First-principles data

| Formula | Symmetry | System | Method | Remark | Result |
|---|---|---|---|---|---|
| La2Mn2CGe2 (010) | C2/m, #12 | 8.2 Å thick | PBEsol | - | net magnetic moment 0.45 μB/atom |
| Hf2InC (11-20) | R3m, #160 | 6.6 Å thick | HSE12s | - | work function 3.50 eV |
| UMn4P2 (100) | P4_2/mnm, #136 | 10.4 Å thick | HISS | doubtful | work function 4.62 eV |
| BaSrUNiO6 | F-43m, #216 | - | r2SCAN | - | net magnetic moment 0.20 μB/atom |
| orthorhombic SrSnO3 (001) | Pnma, #62 | 5.7 Å thick | r2SCAN | - | electron affinity 2.68 eV |
| WCr (110) | Pm-3m, #221 | 10.6 Å thick | LDA | - | density of states within about 0.2 eV of the Fermi level 0.936 states/eV per atom |
| LaFeCoB2 | I-4m2 | neutral Co-on-B antisite, 25-atom cell, from the pure elements | PBEsol | - | formation energy 2.29 eV |
| Li2V2Os2SnPb | P-4m2, #115 | - | PBEsol | - | volume 14.9 Å³/atom |
| Nb3S4 | P-3m1 | Mo substituting for Nb (site 1 of 2), 1 in 12 | BEEF-vdW | - | density of states within about 0.4 eV of the Fermi level 0.349 states/eV per atom |
| Zn2HgSe3 | P1, #1 | - | rev-vdW-DF2 | doubtful: the cell and its end members may not have kept one structure | energy of mixing from HgSe and ZnSe in the P3221 structure 25.59 meV/atom |
| W4MoO12 | I4/mmm | - | PBEsol+DMFT | - | largest lasting moment of a d shell in the paramagnet 1.423 μB; largest instantaneous moment of a d shell 1.885 μB |
| La4AgZn3 | P4/mmm, #123 | palladium dopant on a silver site, 1/4 substitution | EV93 | - | density of states within about 0.4 eV of the Fermi level 0.975 states/eV per atom |